Calculated properties

Ba2YBiO6 (barium yttrium bismuth oxide) (#201)
functional: DFT (r2SCAN)
Bi–O nearest-neighbor distance: 2.09 angstrom
Y–O nearest-neighbor distance: 2.22 angstrom
Ba–O nearest-neighbor distance: 2.86 angstrom